r2SCAN+rVV10 predicts that a surface Ge atom (bonded to 3 Si, and to Hf of the adsorbate; 0.3 Å below the adsorbate-free surface's top heavy atom) beside intact adsorbed Hf(NMe2)4 on (100)-oriented Si$_{0.5}$Ge$_{0.5}$ with a bare surface (tilted dimers, p(2×2) superstructure) (at a coverage of 0.82/nm²) (remark: one random arrangement of the alloy; a bond of the surface opens) has a shortest bond length Ge-Si of 2.42 Å, a longest bond length Ge-Si of 2.45 Å and a bond length Ge-Hf (to the adsorbate) of 2.98 Å.